Calculated properties

Formula	System	Functional	Largest harmonic vibrational wave number ν̃ [cm^-1]
[NbO(C₂HO₄)(C₂O₄)(H₂O)₂](aq)	distorted pentagonal bipyramidal, singlet, ligand bound by 4 carboxyl O, protonated at carboxyl O; ligand, in any protonation state: oxalate	B3LYP-D4/C-PCM with no outer waters	3788
aqueous [WOCl(OH)₃(H₂O)]⁻ ion	spin doublet, distorted octahedral coordination	B3LYP-D4/C-PCM with no outer waters	3834
aqueous [WCl₂(OH)₃(H₂O)]⁻ ion	geometry: octahedral, multiplicity: 3	B3LYP-D4/C-PCM with no outer waters	3819
[Mn(C₃H₂O₄)(H₂O)₄]⁺(aq)	octahedral, quintet, ligand bound by 2 carboxyl O; ligand, in any protonation state: malonate	B3LYP-D4/C-PCM with no outer waters	3827